Computed values

Crystal, Case, Method, Remark, net Ru GPC at 300 °C [atoms/nm²], net Ru GPC at 400 °C [atoms/nm²]
"thermal ALD of Ru on Ru(0001) from Ru(acac)3, then AlH3(N(CH3)3)", "doses: 10 Pa for 2 s then 100 Pa for 10 s, with 5 s purges, acac: acetylacetonate", a mean-field microkinetic model on RPBE//rev-vdW-DF2 (worse than guessing on published processes), "this model missed its lab check; the model has no sink for the precursor's carbon, so any that stays limits growth; the cycles deposit an excess of the co-reactant's metal, with solid Ru2Al3 favoured; the co-reactant alone keeps depositing its own metal", 0.00, 0.00